Computed values

InTiSe2 [R-3m]
functional: r²SCAN
formation energy: -0.98 eV per atom

BiAlSCl4 [I-4, #82]
functional: r2SCAN+rVV10
formation energy: -1.41 eV per atom

BaSrAmSbO6 [P-1, #2]
functional: r²SCAN
formation energy: -2.72 eV per atom

NHS2O4F2 [P2_1, #4]
functional: r2SCAN+rVV10
formation energy: -1.20 eV per atom

MgZrNi4 [F-43m]
functional: r²SCAN
formation energy: -0.38 eV per atom

Co4PdPt4 [I4/mmm, #139]
functional: r²SCAN
formation energy: -0.07 eV per atom

NaTa(BO3)2 [R-3]
functional: r²SCAN
formation energy: -2.74 eV per atom

Y6RuIn2 [Pmm2, #25]
functional: r²SCAN
formation energy: -0.44 eV per atom

YAsO3 [P2_1/m, #11]
functional: r²SCAN
formation energy: -2.57 eV per atom

Ta3O2 [Aem2]
functional: r²SCAN
formation energy: -1.67 eV per atom

C6H18N2O6S2Zn [C2/c]
functional: r2SCAN+rVV10
formation energy: -0.57 eV per atom

NdMn6Ge6 [P6/mmm]
functional: r²SCAN
formation energy: -0.24 eV per atom